According to r2SCAN+rVV10, the band of the bend of SiH bonded to three Si (mixed with the wag of NH2 bonded to Si; 2 modes per cell) at the reacting site after the step N-H* + SiMe3(NMe2) → N-SiMe3* + HNMe2 on Si(100)-(2×1), with one NH2 and one H on each dimer, and every NH2 on the same side of the row (1.2 nm² cell) (remark: the product may have lower forms) has a harmonic wave number of the lowest-energy mode in the band of 602 cm⁻¹, a harmonic wavenumber of the highest mode in the band of 620 cm⁻¹, a band position in the harmonic approximation with the electric vector perpendicular to the surface of 602 cm⁻¹ and a harmonic frequency ω as probed by a surface-parallel IR field of 615 cm⁻¹.